DFT results

Al3 Ga1 N4 in P-43m
functional: PW91
remark: doubtful: it includes the strain energy of another functional's geometry
E_mix (ref. GaN and AlN, both F-43m): 0.918 meV/atom